| crystal | space group | case | functional | remark | result |
|---|---|---|---|---|---|
| intermetallic Fe2PtPd | I4/mmm | - | DFT (PBE) | - | total magnetic moment per atom 1.63 μB per atom |
| GaIn3Te2Se2 | - | sheet | DFT (PBEsol) | doubtful | CBM depth below vacuum 4.36 eV |
| MoTaSeTe3 | - | sheet, uniaxial strain εyy = +2%, y in-plane and ⊥ shortest lattice vector | MS2 | doubtful | electron work function 5.14 eV |
| lithium chromium selenide (Li2CrSe2) | P-4m2 | - | WC | - | total magnetic moment per atom 0.80 μB per atom |
| ordered NiGe0.25Si0.75 | R3 | - | DFT (PBE) | - | density of states within about 0.2 eV of the Fermi energy 0.368 states/eV per atom |
| PZT 50/50 (Pb2ZrTiO6) | P4/mmm | - | r2SCAN meta-GGA | - | average volume per atom 13.3 Å³ per atom |
| Ti2CN | P4/mmm | - | PET-OMat-S (machine-learned potential) | - | formation enthalpy -1.37 eV per atom |
| B27 titanium monosilicide | - | - | PBE+SOC | - | density of states within about 0.4 eV of the Fermi energy 0.400 states/eV per atom |